Computed values

## bare 4H-SiC(11-20), recoil ejection of C from the surface, kick along the outward normal to the C atom, which has 4 C-Si bonds to the surface and lies 1.56 Å below the highest atom, 1.07 nm² cell at 0 K, one trajectory after a recoil of 17.77 eV
r2SCAN molecular dynamics results
force pulling the C back (at 3.26 fs): 9.90 eV/Å
force pulling the C back (at 6.99 fs): 8.93 eV/Å
force pulling the C back (at 11.15 fs): 6.46 eV/Å
force pulling the C back (at 16.76 fs): 2.11 eV/Å
force pulling the C back (at 23.16 fs): 0.56 eV/Å
force pulling the C back (at 29.9 fs): 0.87 eV/Å